## Ti2N2ClBr [Pmm2], +1.5% biaxial strain in the (001) plane, other dimensions held
MACE-MPA-0+D3(BJ) (machine-learned potential) results
remark: without LO-TO splitting
highest-frequency Γ mode without LO–TO splitting: 549 cm-1